amorphous InGaZnO4, O atom (bonded to 1 In, 1 Ga and 2 Zn; 3.91 Å from the defect) at interstitial H (charge -1; as a hydroxyl; nearest metals Ga at 2.4 Å, Ga at 2.5 Å, Ga at 2.7 Å, In at 2.8 Å and Ga at 2.9 Å) by HSE06 on r²SCAN geometries (remark: such values missed their lab check; a learned potential made the glass; it may ionize in a larger cell; metals trap two of the electrons, and in HSE06 such forms are almost never as stable as charge +1) → ¹⁷O quadrupole coupling constant (C_Q) -2.96 MHz